Simulation summary

* the reaction CH2CHCHC* → CHCHCHC* + H* on Al-terminated γ-TiAl(110): harmonic transition-state theory on r²SCAN+rVV10//rev-vdW-DF2 (remark: the same calculation in rev-vdW-DF2 missed its lab check on barriers; the slab's lower magnetic state isn't used) log₁₀ of the forward rate constant k_f (s⁻¹) at 200 °C 7.8, log₁₀ of the forward rate constant k_f (s⁻¹) at 300 °C 8.7, log₁₀ of the forward rate constant k_f (s⁻¹) at 400 °C 9.4, log10 of the reverse rate constant in s⁻¹ at 300 °C, per site at unit coverages 0.9
* gas-phase reaction MoCpEt(CO)3 → MoEt(CO)3 + Cp: ωB97M-V//PBE0-D3(BJ) (remark: not checked against measurements) bond dissociation enthalpy at 298 K 389.6 kJ mol⁻¹, Gibbs energy change on reaction at 298 K and 1 bar 324 kJ mol⁻¹, Gibbs energy change on reaction at 500 K and 1 bar 279 kJ mol⁻¹, Gibbs energy change on reaction at 700 K and 1 bar 235 kJ mol⁻¹
* gas-phase EI fragmentation pathway BH₂(OH₂) + e⁻ → BH(OH₂) + H⁺ + 2e⁻: CCSD(T)//ωB97X-D3(BJ) (remark: not checked against measurements; a structure keeps a stray imaginary mode; the neutral has a lower form) minimum energy thermochemically required for the reaction at 0 K 17.32 eV
* bare TiN(100), Cl atom (bonded to B, and to Ti of the surface; one of 3 alike) of intact adsorbed BCl3, coverage 0.86 per nm²: r²SCAN+rVV10 interatomic distance between bonded Cl and B atoms 1.91 angstrom, Cl–Ti(surf) bond length 2.73 angstrom, z coordinate relative to the highest non-hydrogen atom of the slab without adsorbate 2.5 angstrom
* a-Si₃N₄ slab terminated by NH₂ (4.3 nm⁻²) and NH (4.3 nm⁻²), (cyclopentadienyl)tris(dimethylamido)hafnium adsorbed on a full inhibitor layer of pivalic acid (bound by tBuCOOH + NH2* → C5H9O2* + NH3; 3.4 per nm²), less one molecule per cell,, 1.16 nm² cell, gas at 10 Pa: transition-state theory on rev-vdW-DF2//r²SCAN+rVV10 (remark: not checked against measurements; one patch of a glass that a learned potential made; the slab has a lower form; with estimated vibrations) log10(θ) at adsorption-desorption equilibrium for the intact molecule, 250 °C, reactions ignored -8.8
* gaseous (CH3)2SiCH2Si(CH3)3: ωB97M-V//ωB97X-D3(BJ) (remark: not checked against measurements) adiabatic electron affinity E_ea 1.10 eV
* reaction of H₃O⁺(aq) with the HfO₂ model cluster Hf(OH)₃-OHf(OH)₃ that hydrolyzes the Hf–O bond, no further explicit waters, etchant at 1 mol/L, hydrolysis: B3LYP-D4/C-PCM (remark: this method missed its lab check; the metal has fewer neighbors than in many solids, so may react far more easily than its film; the metal may hold too few waters; with so few waters the separated reactants lie too high, so the etchant seems too reactive; ωB97M-V's barriers on metals are below measured ones; forms with a further bridge, which can be much lower, were left out) rise in G at 25 °C evaluated between the same two points as the ωB97M-V barrier 59.5 kJ mol⁻¹
* aqueous cleavage of the Si-F bond of Si(OSiH3)(OH)2-F (a cluster model of fluorinated SiO2) by water, 3 further explicit waters, in pure water, an alternative to the lowest path found, associative path: ωB97M-V/C-PCM//B3LYP-D4 (remark: this method missed its lab check) free energy of activation ΔG_act (25 °C, max. rise from reactants or any prior minimum) 86.4 kJ mol⁻¹